DFT results

When an ordered monolayer of the amine C12H27N (R-NH2 → RNH2*, R = dodecyl) on clean tantalum (110) surface (3.72 molecules per nm², 2 per cell) is calculated with rev-vdW-DF2 (remark: this kind of calculation missed its lab check; such tilts were far too large), the average inclination of the tails to the substrate normal is 49.5 °.
We ran r2SCAN on an O atom (bonded to 2 In and 1 Ga; 3.89 Å from the defect) at interstitial H (charge -1; as H on metal; nearest metals Ga at 1.7 Å, In at 2.2 Å, In at 2.8 Å, Ga at 2.9 Å and Ga at 3.1 Å) in In-Ga-O in the amorphous phase (In:Ga at. ratio 2:1) (remark: such values missed their lab check; a learned potential made the glass; the structure isn't a minimum in HSE06; usually not the lowest form at this charge) and found that its nuclear quadrupole coupling constant C_Q of ¹⁷O is 5.68 MHz and its ηQ is 0.25.
We ran r2SCAN+rVV10 on the band of the symmetric Si-C stretch of CH3 bonded to Mo and Si (one mode per cell) at the reacting site before the step F* + SiMe3* → SiMe3F (earlier: SiMe3F dissociates at its bond to F) on pristine Mo(110) (1.1 nm² cell) (remark: not checked against measurements) and found that its infrared band strength per cell for out-of-plane polarisation is 3.3 km/mol.
When the gas-phase protolysis Pt(CH3)2(cod) + CH3SH → Pt(CH3S)(CH3)(cod) + CH4 (cod: 1,5-cyclooctadiene) is calculated with transition-state theory with Eckart tunneling on PW6B95-D3(BJ)//ωB97X-D3(BJ) (remark: the same calculation in ωB97M-V missed its lab check on rates), the log10(k∞/cm³ molecule⁻¹ s⁻¹) at 100 °C is -29.2, the log10(k∞/cm³ molecule⁻¹ s⁻¹) at 200 °C is -26.3, the log10(k∞/cm³ molecule⁻¹ s⁻¹) at 300 °C is -24.4 and the log10(k∞/cm³ molecule⁻¹ s⁻¹) at 400 °C is -23.0.
We ran optB88-vdW//rev-vdW-DF2 on the reaction Co(tmeda)Cl2(g) + 2 AlH3(N(CH3)3)(g) → Co(s) + 2 AlCl(g) + CH3N(CH3)CHCHN(CH3)CH3(g) + 2 N(CH3)3(g) + 4 H2(g) (tmeda: tetramethylethylenediamine) (remark: this method missed its lab check, putting depositions too far uphill) and found that its electronic contribution to the reaction energy is 2.77 eV, its ΔG at 200 °C with each gas at 1 bar is -1.58 eV, its ΔG at 300 °C with each gas at 1 bar is -2.38 eV and its ΔG at 400 °C with each gas at 1 bar is -3.19 eV.
When the reaction CH2OH* → CH2* + OH* on Al-terminated Ni2Al3(10-11) is calculated with optB88-vdW//rev-vdW-DF2 (remark: not checked against measurements), the ΔE of reaction with adsorbates at infinite separation is -1.84 eV.
We ran r2SCAN on Ti_i migration in Ta4N5 (I4/m) and found that its Bader charge on Ti at the saddle point is 1.63 e, its μ(Ti) at the transition state is 0.02 μB, its defect relaxation volume in the saddle-point configuration is 12.6 Å³ and its closest Ti-N contact in the saddle-point configuration is 2.00 Å.
When the band of the scissor of NH2 bonded to Si (one mode per cell) at the reacting site before the step N-HfCl3* + N2H4 → N-HfCl2(NHNH2)* + HCl (earlier: HfCl4 binds at N-H and loses Cl as HCl) on β-Si3N4(0001) with 6.0 NH2/nm² and 6.0 NH/nm² (1.5 nm² cell) is calculated with r2SCAN+rVV10 (remark: such values missed their lab check in r2SCAN+rVV10), the harmonic frequency is 1554 cm⁻¹ and the harmonic wavenumber after deuteration (H → D) is 1170 cm⁻¹.
When one impact of a neutral 35 eV Ar atom on rearranged form of amorphous SiO2 with F (incident along the normal, aimed at a point 0.1 Å from the highest atom, which is F, on a line that passes 0.10 Å from F 0.8 Å above the top and 1.02 Å from Si 0.4 Å below the top, slab at 0 K) is calculated with r2SCAN molecular dynamics (remark: the slab is thin for this impact; one trajectory, not a mean; a learned potential made the glass), the max. Ar depth relative to the highest host atom (positive below, negative above) is 3.77 Å.
We ran r2SCAN with a full core hole on an O atom (neighbours Zn at 2.00 Å (which has 4 O), Zn at 2.00 Å (3 O), Zn at 2.14 Å (4 O), In at 2.22 Å (6 O); 3.25 Å from the defect) at an O vacancy (charge 0; the missing O was bonded to 4 Zn; nearest metals Zn at 1.6 Å, Zn at 1.8 Å, Zn at 1.8 Å, Zn at 2.2 Å and Zn at 2.7 Å) in In-Zn-O in the amorphous phase (In:Zn at. ratio 1:5) (1 eV broadening, energy scale calibrated to ZnO's measured peak) (remark: not checked against measurements; a learned potential made the glass; it may ionize in a larger cell) and found that its cross section at the 1st of 3 maxima in the O K-edge NEXAFS spectrum is 0.89 Mb, its cross section at the 2nd of 3 maxima in the O K-edge NEXAFS is 0.85 Mb and its σ_abs at the 3rd of 3 O K-edge peaks is 0.55 Mb.
We ran HSE06 on H_i near the amorphous-Al2O3/β-Ga2O3(-201) heterointerface (4.2 Å into the amorphous Al2O3 from interface 2, bonded to 1 O at charge +1, bonded to 2 Al at charge -1) (remark: one site in one model; a metastable level; its depth differs with its charge; this method missed its lab check) and found that its (0/-1) defect level above EV of β-Ga2O3 is 3.40 eV, its transition level below conduction band of β-Ga2O3 (0/-1) is 0.79 eV, its 0/-1 trap level above the valence band edge of amorphous Al2O3 is 2.68 eV and its separation between the amorphous Al2O3 conduction-band edge and the 0/-1 trap level, EC − Et is 2.75 eV.
We ran PBEsol on r2SCAN geometries on Co on Sc's site in ScAl (Pm-3m) and found that its local magnetic moment on Co is 0 μB.
We ran r2SCAN on WC (P-6m2) (WC-type structure, in uniaxial strain normal to (11-20), lateral lattice held) and found that its strain energy at 1.2% tensile strain is 3.3 meV atom⁻¹, its strain energy at 3% tensile strain is 20.1 meV atom⁻¹, its strain energy at 6% tensile strain is 75.1 meV atom⁻¹, its strain energy at 9% tensile strain is 157.9 meV atom⁻¹, its strain energy at 12% tensile strain is 263.0 meV atom⁻¹ and its strain energy at 15% tensile strain is 385.2 meV atom⁻¹.
When the first transition state in the aqueous oxidation of the Ga-As bond of Ga(OH)2(H2O)-AsH2 (a cluster model of GaAs) by H2O2 with H3O⁺ (3 further explicit waters, etchant at 1 mol/L, its parts already together, multistep oxidation; at this point: Ga-O forms and H transfer) is calculated with ωB97M-V/SMD//B3LYP-D4, the Wiberg index of the scissile Ga–As bond to the leaving group is 0.98, the IAO charge on the central Ga atom is 1.02 e, the IAO partial charge of the leaving arsenic atom is -0.11 e and the Wiberg bond index (WBI) for the incipient Ga–O bond is 0.38.
We ran r2SCAN on NbAl3 (I4/mmm) (D022 structure, in shear on (001) along [010], other stresses relaxed) and found that its E_strain at shear strain γ = 21% is 217.8 meV atom⁻¹.
We ran PBE0-D4//rev-vdW-DF2 on solid Mn(C11H21Si2)2 (C11H21Si2 has SMILES C[Si](C)(C)c1cc[c-]([Si](C)(C)C)c1) (molecular crystal, space group P21/c, 4 formula units per primitive cell) (remark: the same calculation in rev-vdW-DF2 missed its lab check on differences between like compounds) and found that its static energy of sublimation ΔE_sub, phonons and molecular vibrations excluded is 128.7 kJ mol⁻¹, its estimated sublimation enthalpy ΔH_sub at 298 K (static ΔE_sub − 2RT) is 123.7 kJ mol⁻¹ and its change in D4 dispersion energy on sublimation (static, gas minus crystal) is 156.4 kJ mol⁻¹.